Calculated properties

crystal; space group; method; result
TiCr3Cu2Se8; #166; r²SCAN; "number of electrons in occupied 4p states per Se atom 4.6; barycentre of the filled part of the Se 4p band referenced to the Fermi energy -3.10 eV"
manganese tetrafluoride (MnF4); #14; r²SCAN+U+rVV10; "number of electrons in occupied 3d states per Mn atom 4.6; barycentre of the filled part of the Mn 3d band referenced to the valence band edge E_v -3.57 eV; number of electrons in occupied 2p states per F atom 5.5; barycentre of the filled part of the F 2p band referenced to the valence band edge E_v -2.42 eV"